Calculated properties

Si(110), with one H on each top Si atom, etch step (*Si)(*SiH)2SiH + F2(g) → (*Si)(*SiH)2SiF + HF(g) (F2 replacing H), 1.25 nm² cell
functional: rev-vdW-DF2//r2SCAN+rVV10
remark: r2SCAN+rVV10 missed its lab check on barriers; a lower path may exist; for an etchant aimed at that atom, though a free one may go elsewhere; no saddle was found; the molecule's second half may instead land elsewhere or escape
ΔE$_{overall}$ (maximum of later-state minus earlier-state energy, incl. desorption): 0.11 eV

(101) face of α-cristobalite (SiO$_{2}$) bearing 4.9 single silanols (≡Si–OH) per square nanometre, reaction O-H* + Ta(OEt)5 → O-Ta(OEt)4* + EtOH (first ligand exchange), cell area 1.63 nm²
functional: HSE06-D3(BJ)//r2SCAN+rVV10 with a ωB97M-V cluster correction
remark: r2SCAN+rVV10 missed its lab check on barriers; the path ends above the lowest product, and the step's own rise may be far lower
effective activation barrier E$_{eff}$ (maximum height of any state above any preceding state, desorption included): 1.14 eV

W(110) with 0.9 F per nm² on its terrace, etch step *WOF + *F → WOF2(g) (the W is an adatom, and takes F from the terrace), 1.13 nm² cell
functional: r2SCAN+rVV10
remark: not checked against measurements; a higher saddle may lie on the way; a structure isn't fully relaxed; its electronic state is in doubt; the open-shell product is less sure
max_(i<j) (E$_{j}$ − E$_{i}$) along the reaction path, including desorption: 5.42 eV

inward diffusion of H at the Al/Ru-terminated RuAl(110) surface, the most weakly bound atom of an adsorbed layer of 10.5 H atoms/nm² (8 per cell), with the others left on the surface, from its most stable site on the surface to that up to 2.15 Å deep
functional: r2SCAN+rVV10 on rescaled rev-vdW-DF2 geometries
remark: not checked against measurements; the slab may have a lower magnetic state
zero-point-exclusive overall barrier height: 1.10 eV

hydroxylated anatase TiO$_{2}$(001) with 4.7 terminal OH/nm², reaction O-Ti(NMe2)3* → O-Ti(NMe2)(NMeCH2)* + HNMe2 (hydrogen transfer between ligands; following O-H* + Ti(NMe2)4 → O-Ti(NMe2)3* + HNMe2; the grafted Ti is bonded to one O of the surface), 1.28 nm² supercell
functional: RPBE//r2SCAN+rVV10
remark: not checked against measurements; the path ends above the lowest product, and the step's own rise may be far lower; the starting surface has a lower form
ΔE‡_overall, largest rise from any state to a subsequent one, desorption step included: 1.62 eV

outward diffusion of Cl at the Cu(100) surface, 1.7 Cl atoms/nm², from its most stable site 2.15 to 4.3 Å deep to that on the surface
functional: BEEF-vdW on rescaled rev-vdW-DF2 geometries
remark: not checked against measurements; metastable, as a structure with a displaced host atom lies over 1 eV lower; a lower route may have been missed; the saddle leads to a state with a displaced host atom
zero-point-exclusive overall barrier height: 0.08 eV

(11-20) facet of α-AlF$_{3}$, ligand transfer F* + AlCl(CH3)2 → Cl* + AlF(CH3)2, which hands Cl to a top Al atom (originally bonded to 5 F), 1.39 nm² supercell
functional: RPBE//r2SCAN+rVV10
remark: r2SCAN+rVV10 missed its lab check on barriers; a higher saddle may lie on the way; a lower path may exist; a more strongly bound state lies off this path
max_(i<j) (E$_{j}$ − E$_{i}$) along the reaction path, including desorption: 1.09 eV

HfF4(100) with one added HfF4 unit, ligand transfer F* + Sn(acac)2 → acac* + SnF(acac), which hands acac to the added Hf atom (originally bonded to 6 F), 1.52 nm² cell
functional: HSE06-D3(BJ)//r2SCAN+rVV10
remark: r2SCAN+rVV10 missed its lab check on barriers; a lower path may exist; a more strongly bound state lies off this path
max_(i<j) (E$_{j}$ − E$_{i}$) along the reaction path, including desorption: 1.40 eV

hydroxylated α-Al$_{2}$O$_{3}$(0001), with 15.3 bridging OH per nm², reaction O-H* + Al2Cl6 → O-Al2Cl5* + HCl (first ligand exchange), cell area 1.37 nm²
functional: HSE06-D3(BJ)//r2SCAN+rVV10
remark: r2SCAN+rVV10 missed its lab check on barriers; a barrierless path may exist; a higher saddle may lie on the way; other bonds change too; the path ends above the lowest product, and the step's own rise may be far lower
effective activation barrier E$_{eff}$ (maximum height of any state above any preceding state, desorption included): 1.28 eV

N migration (inward) at tetragonal WSi$_{2}$(112) (Si termination), N coverage 4.8 nm⁻² (4 per cell), least strongly bound atom, lowest-energy adsorption site → lowest-energy subsurface site (depth ≤ 2.15 Å), others stay on the surface
functional: r2SCAN+rVV10 on rescaled rev-vdW-DF2 geometries
remark: not checked against measurements; the saddle leads to a state with a displaced host atom
zero-point-exclusive overall barrier height: 2.05 eV

TiN(111), with a full layer of NH in the places of the next N, reaction N-H* + SiH2(NEt2)2 → N-SiH2(NEt2)* + HNEt2 (first ligand exchange), 0.93 nm² cell
functional: r2SCAN+rVV10
remark: this method missed its lab check on barriers; a higher saddle may lie on the way; the path ends above the lowest product, and the step's own rise may be far lower
ΔE‡_overall, largest rise from any state to a subsequent one, desorption step included: 1.25 eV

outdiffusion of atomic boron at the aluminum/rhodium-terminated RhAl(110) surface, 1.3 B/nm², most stable site at 2.15–4.3 Å depth → most stable site at depth ≤ 2.15 Å
functional: r2SCAN+rVV10 on rescaled rev-vdW-DF2 geometries
remark: not checked against measurements
zero-point-exclusive overall barrier height: 0.58 eV

chlorinated monoclinic HfO2(-111), with 9.2 Cl per nm², ligand transfer Cl* + SiI(CH3)3 → I* + SiCl(CH3)3, which hands I to a top Hf atom (originally bonded to 4 O and 3 Cl), 1.31 nm² cell
functional: r2SCAN+rVV10
remark: this method missed its lab check on barriers; a lower path may exist; includes a rearrangement after desorption; includes the strain of a crowded layer
max_(i<j) (E$_{j}$ − E$_{i}$) along the reaction path, including desorption: 2.11 eV

outward hopping of F at the Al termination of Al$_{3}$Ti(110), F coverage 5.7 atoms/nm² (4 per cell), most weakly bound atom moving from its most stable subsurface site (depth ≤ 2.15 Å) to its most stable surface site, the rest staying adsorbed
functional: r2SCAN+rVV10 on rescaled rev-vdW-DF2 geometries
remark: not checked against measurements; a lower route may have been missed
zero-point-exclusive overall barrier height: 1.23 eV

hydroxyl-terminated β-Ga$_{2}$O$_{3}$(010), 5.8 terminal OH and 5.8 bridging OH per nm², reaction O-H* + In(acac)3 → O-In(acac)2* + Hacac (first ligand exchange), 1.37 nm² supercell
functional: HSE06-D3(BJ)//r2SCAN+rVV10
remark: r2SCAN+rVV10 missed its lab check on barriers; the saddle may be that of another motion
ΔE‡_overall, largest rise from any state to a subsequent one, desorption step included: 1.19 eV

outward diffusion of C at the Sc-terminated ScSi(010) surface, axes c < a < b, 1.7 C atoms/nm², from its most stable site up to 2.15 Å deep to that on the surface
functional: r2SCAN+rVV10 on rescaled rev-vdW-DF2 geometries
remark: not checked against measurements; a host atom moved far off its site; run without spin, though it may be magnetic
zero-point-exclusive overall barrier height: 1.34 eV